Computed values

Au3VSe4 in P-43m, cubic, -0.75% biaxial strain in the (110) plane by PBEsol (remark: without LO-TO splitting) => maximum zone-center phonon frequency (no LO-TO splitting) 284 1/cm
hexagonal WSi2 in P6222, +1.6% uniaxial strain along [11-20], other dimensions held by HSE06 => calculated min. direct gap 1.047 eV
ordered W0.75Mo0.25S0.5Se1.5 in P3m1, trigonal, +0.75% biaxial strain in the (0001) plane by LDA => calculated min. direct gap 0.633 eV
MgCu2SnS4 in P-42m by LDA => ΔEf -0.71 eV atom⁻¹
ordered In0.5Ga0.5P0.25Sb0.75 in P3m1, trigonal by r2SCAN => unit-cell parameter a 4.357 Å, lattice parameter c 14.40 Å, mass density 5.369 g/cm^3, mean nearest-neighbor separation 2.600 Å
ordered Mg0.5Zn0.5Se in Pmn21, orthorhombic, on the lattice of MgCdSe2 by HSE06 => wavenumber of the lowest-lying optical phonon at the Brillouin zone centre (negative if imaginary) -29.12 1/cm
HgHfN2 in R-3m, rhombohedral by PBEsol => hole effective mass (harmonic mean over directions) 0.464 m_e, modulus of rigidity (Hill average) 47.82 GPa, VRH Young's modulus 131.1 GPa, elastic stiffness coefficient c11 273.9 GPa, elastic stiffness coefficient c12 79.51 GPa
BaAgAl3 in I4mm, tetragonal, on the lattice of BaAgGa3 by r2SCAN => D(E) averaged from about 0.2 eV below to about 0.2 eV above EF 0.448 states/eV per atom, free-carrier plasma energy averaged over all directions 5.020 eV, ħω_p,ab 5.326 eV, ρ0λ averaged over transport directions 14.16 10⁻¹⁶ Ω m², resistivity–mean free path product in the basal plane 12.25 10⁻¹⁶ Ω m², product of resistivity and electron mean free path along the c direction 20.59 10⁻¹⁶ Ω m²